Task: estimate the PET-OMAD-S (machine-learned potential) result for ordered ZnTe0.75S0.25 in P-43m, cubic.
Answer: shear sound speed (polycrystalline) 2.122 km s⁻¹ and elastic Debye temperature θD 239.4 K

Task: estimate the PBEsol result for TiTaN2 in P-3m1 (remark: without LO-TO splitting).
Answer: highest optical phonon frequency at Γ 551 1/cm